First-principles data

Q: What does RPBE + defect scattering theory give for the point defect Ir_Cu in Cu [Fm-3m, cubic]?
A: The residual resistivity per atomic percent in the dilute limit is 5.27 μΩ cm per at.%.